DFT results

At the DFT-r2SCAN level, Ba2SnSbO6 (P4/mmm) (spin polarization neglected) shows a volume per atom of 14.7 Å^3/atom. According to DFT-r2SCAN, the (0001) surface of HfAl4C4 (P-3m1) has an ionization potential of 4.09 eV. According to DFT-r2SCAN, V5W5Si6 (Cm) has a formation energy per atom of -0.41 eV/atom. At the r2SCAN+rVV10 level, Rb2Cu2TiSe4 (P42/mcm) shows a formation energy per atom of -1.12 eV/atom. According to DFT-r2SCAN, the (010) surface of Ac2Ge2O7 (P-1) has an ionization potential of 6.69 eV. According to DFT-r2SCAN, a (111)-oriented surface of Ba2MoO5 (P4mm) has a γ_surf of 0.41 J m⁻². According to DFT-r2SCAN, K2NiF4-type Sr2MoO4 has a ratio of the second-largest to the largest principal plasma energy of 0.14, a flat-surface solar absorptance of 66 %, a light transmittance τv of a layer of thickness 10 nm under daylight illumination of 80 %, a LSPR quality factor −ε′/ε″ (λ = 633 nm) of 0.00, a spectral reflectance at 633 nm of 26 % and an average interband ε2 from 800 to 2500 nm of 2.1. According to DFT-r2SCAN, zinc-blende silicon carbide has a lattice thermal conductivity κa at 300 K from r2SCAN BTE calculations of 491.53 W/m·K, a b-axis κl at T = 300 K obtained by solving the BTE with the r²SCAN functional of 491.53 W/m·K, a lattice thermal conductivity along the c axis at 300 K (BTE, r2SCAN) of 491.53 W/m·K, a thermal-conductivity-weighted median phonon mean free path at 300 K from r2SCAN BTE calculations of 514.3 nm, a direction-averaged phonon thermal conductivity of the isotopically pure crystal at 300 K from the Boltzmann transport equation with r2SCAN of 571.80 W/m·K and a τ_4ph⁻¹/τ_tot⁻¹ for heat-carrying modes (r2SCAN-BTE, T = 300 K) of 1.3 %. As measured, it has a thermal conductivity of 5 W/(cm K) (3C, 298 K) and a thermal conductivity of 490 W/(m K) (β (3C), single crystal, 300 K). At the DFT-r2SCAN level, GdIn3O6 (Ia-3) shows a K0 of 160 GPa. At the DFT-HSE06 level, VTeOF7 (Cm) shows a calculated E_gap of 4.48 eV. According to DFT-HSE06, Cs3InSb2 (C2/m) has a calculated direct gap Eg^dir of 1.40 eV and a calculated band-gap energy (incl. SOC) of 1.21 eV. According to rev-vdW-DF2, KSrLaTe7 (Cmcm) has a density of 5.51 g/cc, an energy above the lowest-energy combination of other phases of 69 meV per atom and a DOS at EF of 0.30 per eV per atom. At the DFT-r2SCAN level, Sn4As3Se (I4/mmm) shows a root-mean-square Fermi speed ⟨v_F²⟩^(1/2) of 9.92 10⁵ m/s. According to DFT-r2SCAN, Na2HgGeS4 (I-42m) has an electron density-of-states effective mass of 0.25 mₑ, a DOS effective mass md* for holes of 3.67 mₑ, a smallest vertical gap to the next band up among states near the conduction band edge of 1.89 eV, a lightest principal electron mass of 0.22 mₑ, an effective electron mass mn* in the direction of largest mass of 0.34 mₑ and an energy of the lowest opposite-spin conduction state above the conduction band minimum of 0.00 eV. At the PET-OMAD, anharmonic (SCPH), static frequency at 300 K, on a structure that the potential relaxed and DFT didn't level, Ag2Mg5Cd3Br18 (P321) (temperature: 300) shows a static-limit frequency of the softest q = 0 optical phonon at 300 K from SCPH with a machine-learned force field of 29 1/cm. At the r2SCAN+U level, CuZnO2 (C2) shows a formation energy per atom of -1.16 eV/atom. At the DFT-r2SCAN level, ZrSnO4 (Cmmm) (temperature: 300) shows a LTC in the direction of easiest heat flow at 300 K from the phonon Boltzmann equation at the r2SCAN level of 39.28 W/m·K, a direction-averaged phonon thermal conductivity of the isotopically pure crystal at 300 K from the Boltzmann transport equation with r2SCAN of 30.29 W/m·K, a τ_4ph⁻¹/τ_tot⁻¹ for heat-carrying modes (r2SCAN-BTE, T = 300 K) of 3.8 %, a thermal-conductivity-weighted median phonon mean free path at 300 K from r2SCAN BTE calculations of 63.2 nm, a lattice thermal conductivity κa at 300 K from r2SCAN BTE calculations of 25.34 W/m·K and a b-axis κl at T = 300 K obtained by solving the BTE with the r²SCAN functional of 23.71 W/m·K. According to DFT-r2SCAN, metaboric acid (C2) has a shear modulus μ of 67 GPa and a tensile modulus of 154 GPa. According to DFT-r2SCAN, Ti4Be5Si3 (Pm) has a volume per atom of 12.0 Å^3/atom. According to r2SCAN+rVV10, LiMoAsO4F2 (P21212) has a net magnetic moment μ of 0.00 Bohr magnetons per atom. At the Boltzmann equation in r2SCAN level, Rb2WO2F4 (Ama2) (temperature: 300) shows an average relative linewidth ⟨Γ/ω⟩ at 300 K from the r2SCAN phonon Boltzmann equation of 10.10 %. According to PET-MAD, in a cluster expansion on structures that the potential relaxed and DFT didn't, Ca2Cu3Zn8Al6 (R-3m) (pair: Al Zn) (remark: not scaled to DFT) has an ordering energy ΔE_ord (CE of a machine-learned interatomic potential, with scaling to DFT) of -3 meV per atom. At the DFT-r2SCAN level, FeNiSi4 (I41/amd) shows a net magnetic moment μ of 0.00 Bohr magnetons per atom. At the DFT-r2SCAN level, a (001)-oriented surface of Cs2HfO3 (Cmce) shows a γ_surf of 0.26 J m⁻².